Simulation summary

trigonal ordered InSe0.5S0.5 in P3m1, S_i (q = 0) defect, 36-atom host supercell / r2SCAN+D3(BJ) / largest shift of a host atom: 0.840 Å
LaAg5 in F-43m, neutral N interstitial, 24-atom cell / r2SCAN / largest shift of a host atom: 0.498 Å
tetragonal Al3MoSc4 in I4/mmm, Va_Sc (q = 0) defect, 32-atom host supercell / r2SCAN / largest shift of a host atom: 0.463 Å
orthorhombic FeO8RuSr4 in Cmmm, Va_O (q = 0) defect (next to 1 Ru), 28-atom host supercell / r2SCAN / largest shift of a host atom: 0.156 Å
monoclinic Mg3N8Si3Y2 in Pm, Y_i (q = 0) defect, 32-atom host supercell / r2SCAN / largest shift of a host atom: 1.713 Å
orthorhombic FeGa12Mn in Amm2, Va_Ga (q = 0) defect (next to 1 Fe, 9 Ga and 1 Mn), 28-atom host supercell / r2SCAN / largest shift of a host atom: 2.598 Å
cubic CoPdScZn in F-43m, O_i (q = 0) defect, 32-atom host supercell / r2SCAN / largest shift of a host atom: 0.477 Å
monoclinic CHf4N7Zr4 in Cm, O_i (q = 0) defect, 48-atom host supercell / r2SCAN / largest shift of a host atom: 0.306 Å
rhombohedral Cl6Cs2TiTl in R-3, Tl_i (q = 0) defect, 30-atom host supercell / r2SCAN / largest shift of a host atom: 1.462 Å
BeHg6Te7 in R3, neutral Te vacancy (site 3 of 3), 28-atom cell / r2SCAN / largest shift of a host atom: 2.811 Å
orthorhombic ordered Cd0.6Zn0.4S in Imm2, Cd_i (q = 0) defect, 30-atom host supercell / r2SCAN / largest shift of a host atom: 0.275 Å
tetragonal CuIn4Mg in I4/mcm, Cu_In (q = 0) defect, 24-atom host supercell / r2SCAN / largest shift of a host atom: 1.335 Å